Computed values

r2SCAN meta-GGA predicts that Ta16CuGe4C8Se8 (No. 160) has a modulus of rigidity (G) of 38 GPa and a Young's modulus of elasticity of 101 GPa.
r2SCAN meta-GGA gives SnSb2Te4 (R-3m) a modulus of rigidity (G) of 17 GPa and a Young's modulus of elasticity of 41 GPa.
r2SCAN+rVV10 predicts that BaHgSe2 (No. 62) has a modulus of rigidity (G) of 17 GPa and a Young's modulus of elasticity of 43 GPa.
r2SCAN meta-GGA gives VRh4Cd4Zn (No. 65) a modulus of rigidity (G) of 40 GPa and a Young's modulus of elasticity of 109 GPa.
r2SCAN meta-GGA predicts that Bi2MgTiO6 (No. 146) has a modulus of rigidity (G) of 44 GPa and a Young's modulus of elasticity of 115 GPa.
r2SCAN+U predicts that Li2NiO3 (No. 70) has a modulus of rigidity (G) of 95 GPa and a Young's modulus of elasticity of 232 GPa.
r2SCAN meta-GGA predicts that Ti2Ta2Re2AgIn (Pmma) has a modulus of rigidity (G) of 82 GPa and a Young's modulus of elasticity of 210 GPa.
r2SCAN+rVV10 predicts that ScZrBi2 (Pnnm) has a modulus of rigidity (G) of 42 GPa and a Young's modulus of elasticity of 106 GPa.